{"formula": "K₂NaZnH₅", "sg": "I4/mcm, no. 140", "xc": "DFT (r2SCAN)", "absolute value of eQV_zz/h at the sodium nucleus [MHz]": 2.45, "position of the highest-frequency peak in the sodium NQR spectrum [MHz]": 1.22, "zinc electric field gradient (V_zz) [×10²¹ V/m²]": -0.79, "zinc electric field gradient (EFG) asymmetry parameter": 0.00, "absolute value of eQV_zz/h at the zinc nucleus [MHz]": 2.32, "position of the highest-frequency peak in the zinc NQR spectrum [MHz]": 0.695}
{"formula": "ScAu₄In", "sg": "C2/m, no. 12", "xc": "DFT (r2SCAN)", "average volume per atom [A^3/atom]": 19}
{"formula": "Hf₆InN", "sg": "R3̄, no. 148", "xc": "DFT (r2SCAN)", "imaginary part of the interband dielectric function at 0.5 eV": 48, "imaginary part of the interband dielectric function at 0.75 eV": 45, "imaginary part of the interband dielectric function at 1 eV": 32, "imaginary part of the interband dielectric function at 1.25 eV": 26, "imaginary part of the interband dielectric function at 1.5 eV": 26, "imaginary part of the interband dielectric function at 2 eV": 20}
{"formula": "nickel dioxide", "sg": "P6₃mc, no. 186", "xc": "r²SCAN + spin-orbit coupling", "VB spin splitting [meV]": 1, "conduction-band spin splitting [meV]": 1}
{"formula": "Zr₂GeN", "sg": "P6₃/mmc, no. 194", "xc": "DFT (r2SCAN)", "optical reflectivity R at 450 nm [%]": 54, "optical reflectivity R at 550 nm [%]": 53, "optical reflectivity R at 633 nm [%]": 51, "optical reflectivity R at 650 nm [%]": 52}
{"formula": "Ag₃RhBr₂F₆", "sg": "C2/m, no. 12", "xc": "DFT (r2SCAN)", "Ag 4d partial density of states at the Fermi level per eV per Ag atom": 0.39, "Rh 4d partial density of states at the Fermi level per eV per Rh atom": 1.14, "Br 4p partial density of states at the Fermi level per eV per Br atom": 0.52, "F 2p partial density of states at the Fermi level per eV per F atom": 0.15}
{"formula": "Sc₅HfP₆", "sg": "C2/m, no. 12", "xc": "DFT (r2SCAN)", "imaginary part of the interband dielectric function at 3 eV": 12, "imaginary part of the interband dielectric function at 5 eV": 9.7}
{"formula": "Na₃GaCr₂S₆", "sg": "C2/m, no. 12", "xc": "hybrid DFT (HSE06)", "computed E_g^dir [eV]": 2.97}
{"formula": "PbAl₄O₇", "sg": "Pmn2₁, no. 31", "xc": "hybrid DFT (HSE06)", "computed E_g^dir [eV]": 5.69, "computed E_gap with SO coupling [eV]": 4.79, "computed min. direct gap (incl. SOC) [eV]": 5.27}
{"formula": "Ba2GdMoO6", "sg": "C2/m", "xc": "r²SCAN+U", "barium 5p occupation number per atom": 5.9, "barycentre of the filled part of the Ba 5p band referenced to the valence band edge E_v [eV]": -12.35, "gadolinium 5d occupation number per atom": 1.3, "barycentre of the filled part of the Gd 5d band referenced to the valence band edge E_v [eV]": -3.84, "gadolinium 4f occupation number per atom": 7.1, "barycentre of the filled part of the Gd 4f band referenced to the valence band edge E_v [eV]": -3.39}
{"formula": "Sr₂MgAu₄In₃", "sg": "P4̄m2, no. 115", "xc": "DFT (r2SCAN)", "optical reflectivity R at 450 nm [%]": 64, "optical reflectivity R at 550 nm [%]": 67, "optical reflectivity R at 633 nm [%]": 71, "optical reflectivity R at 650 nm [%]": 72}
{"formula": "VF4", "sg": "C2/m", "xc": "r²SCAN+U+rVV10", "convex hull distance ΔE_hull [meV atom⁻¹]": 52, "density [g/cc]": 3.45, "expt.": "VF4 (P21/m): density 3.15 g/cm³"}